{"formula": "InGaZnO₄ (amorphous, low density, 5.24 g/cm³)", "case": "O atom (bonded to 2 In and 1 Ga; to 2 In, 1 Ga and 1 Zn without the defect; 3.06 Å from the defect) at an O vacancy holding two H (charge +2; as one H on metal and a hydroxyl; the missing O was bonded to 2 In and 1 Ga; nearest metals Ga at 1.8 Å, In at 2.3 Å, In at 2.4 Å, Ga at 3.2 Å and In at 3.4 Å)", "xc": "HSE06 on r2SCAN geometries", "remark": "such values missed their lab check; a learned potential made the glass", "C_Q(¹⁷O) [MHz]": 3.49}